r²SCAN run on zinc blende BP, Au_{B} defect finished: Q_Bader(Au), q = +2 = -0.25 e, Q_Bader(Au), q = +1 = -0.33 e, Q_Bader(Au), q = 0 = -0.42 e, Q_Bader(Au), q = -1 = -0.49 e